gaseous MnCp(CO)(NCMe)⁺, sextet, cation of: (acetonitrile)(carbonyl)(cyclopentadienyl)manganese by B2GP-PLYP-D3(BJ)//ωB97X-D3(BJ) (remark: a ground state's spin is unsure) => relative electronic energy of the quartet state (sextet = 0) 0.41 eV